DFT results

TiP2S6 [R3] | LDA | energy of formation -0.68 eV per atom
BiSbS3 [Pmn2_1] | vdW-DF3-opt2 (remark: doubtful: it includes the strain energy of another functional's geometry) | energy of formation -0.43 eV per atom
Lu2BiAsO8 [C2] | SevenNet-0 (machine-learned potential) | energy of formation -2.20 eV per atom
Ca5MgLa4 [P2/m] | PET-MAD-S 1.6 (machine-learned potential) | energy of formation 0.02 eV per atom
Y3In [P4/mmm] | HSE06 (remark: doubtful: it includes the strain energy of another functional's geometry) | energy of formation -0.31 eV per atom
Ag2SbAlTe4 [I-4] | r²SCAN | energy of formation -0.18 eV per atom
Nb3VS10 [Pm] | r²SCAN+D3(BJ) | energy of formation -0.87 eV per atom
ZrCr2Mn [F-43m] | MACE-MPA-0 (machine-learned potential) | energy of formation 0.13 eV per atom